DFT results

1. HfZrO$_{2}$ (No. 174), (0001) face: DFT (r2SCAN) surface energy γ 2.2 J m⁻²